Simulation summary

1. Zr3Hf2TiGe2Si [Amm2]: r2SCAN meta-GGA mean distance from Hf to its 12 nearest neighbours 3.014 Å
2. Sc9Hf2Zr [Immm]: r2SCAN meta-GGA mean distance from Hf to its 12 nearest neighbours 3.232 Å
3. Hf2Ti2In [Immm]: r2SCAN meta-GGA mean distance from Hf to its 12 nearest neighbours 3.089 Å